formula & space group & system & theory & remark & result \\
\hline
additional H atom in a-Ru$_{72}$B$_{28}$ & - & most stable site in one supercell, with Ru atoms at 1.80, 1.91, 1.98 and 2.07 Å & r²SCAN & a learned potential made the glass & AIM charge of H -0.17 e; approximate partial atomic volume of hydrogen 1.5 Å^3; Δr$_{max}$ over all host atoms (found for B) 0.05 Å \\
CoSi$_{2}$ (cobalt silicide) & #225 & decohesion at a (111) layer of interstitial hydrogen atoms, fluorite-type, areal density 2.05 nm⁻² of H (1 in 4 primitive cells of the plane), charge-neutral, split between layers 1.53 Å apart, Si termination on both halves, H incorporated in the uncleaved crystal & r²SCAN & - & partial charge on hydrogen from Bader analysis -0.29 e; shortest H-Co interatomic distance 1.45 Å; elongation along the sheet normal 0.00 Å \\
an O vacancy holding one H in amorphous Ga-Sn-Zn oxide (Ga:Sn:Zn = 1:2:4) & - & charge 0, with H bonded to Ga at 1.59 Å, Zn at 2.04 Å, and 2.65 Å from the nearest O & r²SCAN & a learned potential made the glass & net atomic charge of H from Bader analysis -0.40 e \\
NiSi$_{2}$ (nickel silicide) & #225 & H$_{i}$, another low-lying configuration, hydrogen surrounded by 1 nickel and 2 silicon atoms, 1.39 Å from the nearest silicon position in the pristine host & r²SCAN & - & partial charge on hydrogen from Bader analysis -0.67 e; hydrogen atomic volume V from Bader partitioning 4.9 Å^3 \\